DFT results

In6GaAlN8 (space group P3m1, No. 156) was studied in PET-OMat-S (machine-learned potential), where its bulk modulus equals 132 GPa. B6As5Sb (space group Pm) was studied in GFN1-xTB (tight binding), where its bulk modulus equals 151 GPa. Within MACE-MPA-0 (machine-learned potential), HgCoS2 (space group R-3m) (remark: doubtful: it relaxed to a cell whose proportions differ from the given one's by over 8%) is found to have a bulk modulus of 37 GPa. BiAsTe3 (space group C2/m) was studied in PET-OMAD-S+D3(BJ) (machine-learned potential), where its bulk modulus equals 48 GPa. Within PET-OMat-S (machine-learned potential), LaNiRuSi2 (space group P4/nmm, No. 129) is found to have a bulk modulus of 124 GPa. Within PET-OMat-S (machine-learned potential), BaSm2Se3 (space group P-3m1, No. 164) is found to have a bulk modulus of 58 GPa. Within rev-vdW-DF2, cadmium(II) oxide (space group P3221, No. 154) (at the lattice parameters of HgO) (remark: doubtful: a control may not isolate what it is meant to, or may not be quite as described) is found to have a bulk modulus of 57 GPa. In the lab, unstrained CdO (halite, Fm-3m) shows a bulk modulus of 148 GPa (static compression). Rh5Pt (space group Cmmm, No. 65) was studied in DFT (PBEsol), where its bulk modulus equals 295 GPa. Sr2IrInO6 (space group C2/m) was studied in MACE-MPA-0 (machine-learned potential), where its bulk modulus equals 134 GPa. PdCo2NiGe4 (space group Pm) was studied in MACE-MPA-0 (machine-learned potential), where its bulk modulus equals 133 GPa. Within DFT (PBEsol), Zn4ScGaO7 (space group P63/mmc, No. 194) is found to have a bulk modulus of 162 GPa. Within DFT (PBEsol), MgCd5S3Te3 (space group P3m1, No. 156) is found to have a bulk modulus of 47 GPa. Within PET-OMat-S (machine-learned potential), CGe11Si2 (space group R3m, No. 160) is found to have a bulk modulus of 66 GPa. Within MACE-MPA-0 (machine-learned potential), Ru7Ge4 (space group Imm2) is found to have a bulk modulus of 197 GPa. Within hybrid DFT (HSE06), Li3ScAs2 (space group P-3m1, No. 164) is found to have a bulk modulus of 62 GPa. Within PET-OMat-S (machine-learned potential), Fe2CuAlC (space group P4/mmm, No. 123) is found to have a bulk modulus of 190 GPa.